PBEsol on HSE06 geometries run on monoclinic HfO2 (P2_1/c), Te incorporated on the O sublattice, charge -1, spin 1/2, on the O site with 3 Hf at a mean 2.08 Å, about C1 symmetry, nucleus: Hf with 7 O at 2.05 to 2.28 Å, 5.45 Å from the atom with the most spin finished: net spin on the atom (in its Voronoi cell) = 0.007 electrons
r2SCAN on HSE06 geometries run on monoclinic ZrO2, complex of F at an interstitial site and F incorporated on the O sublattice, charge -1, spin 1/2, on the O site with 3 Zr at a mean 2.09 Å, about C1 symmetry, nucleus: F with 3 Zr at 2.19 to 2.34 Å, 1 F at 2.27 Å and 1 O at 2.39 Å, part of the defect, 2.31 Å from the atom with the most spin finished: net spin on the atom (in its Voronoi cell) = 0.014 electrons
DD-PBE0 on HSE06 geometries run on 4H-SiC, complex of P incorporated on the Si sublattice and Mg incorporated on the Si sublattice, 4H polytype, charge 0, spin 1/2, on the quasi-cubic site of Si and the quasi-cubic site of Si, about C1 symmetry, nucleus: P with 4 C at 1.74 to 1.84 Å, part of the defect, 3.79 Å from the atom with the most spin finished: net spin on the atom (in its Voronoi cell) = 0.000 electrons
HSE06 run on diamond cubic Si (Fd-3m), Ga on Si's site next to interstitial Cr, charge 0, spin 5/2, about C3v symmetry, nucleus: Si with 4 Si at 2.35 to 2.36 Å, 4.55 Å from the atom with the most spin, mean of 3 alike finished: net spin on the atom (in its Voronoi cell) = 0.008 electrons, net s spin on the atom (in its PAW sphere) = 0.001 electrons, net p spin on the atom (in its PAW sphere) = 0.001 electrons, net d spin on the atom (in its PAW sphere) = 0.001 electrons
r2SCAN on HSE06 geometries run on wurtzite AlN, Sb incorporated on the N sublattice, charge +2, spin 1, about Cs symmetry, nucleus: Al with 4 N at 1.84 to 1.95 Å and 1 Al at 2.58 Å, 4.68 Å from the atom with the most spin, mean of 2 alike finished: net spin on the atom (in its Voronoi cell) = 0.011 electrons
PBEsol on HSE06 geometries run on ordered Hf0.5Zr0.5O2 (Pc), complex of H at an interstitial site and Y incorporated on the Zr sublattice, polar orthorhombic phase, Hf and Zr in alternate (001) planes, charge +1, spin 1/2, about C1 symmetry, nucleus: Hf with 7 O at 2.05 to 2.22 Å, 2.15 Å from the atom with the most spin (remark: a lower, rearranged state exists) finished: net spin on the atom (in its Voronoi cell) = -0.012 electrons
PBEsol on HSE06 geometries run on HfSiO4 (I41/amd), N on O's site next to Y on Hf's site, charge 0, spin 1, about Cs symmetry, nucleus: Hf with 7 O at 2.04 to 2.30 Å and 1 N at 2.23 Å, 2.23 Å from the atom with the most spin finished: net spin on the atom (in its Voronoi cell) = -0.015 electrons
r2SCAN on HSE06 geometries run on corundum (Al2O3), complex of Si incorporated on the Al sublattice and Mg incorporated on the Al sublattice, charge +1, spin 1/2, about C1 symmetry, nucleus: Si with 6 O at 1.76 to 1.89 Å, part of the defect, 5.56 Å from the atom with the most spin finished: net spin on the atom (in its Voronoi cell) = 0.000 electrons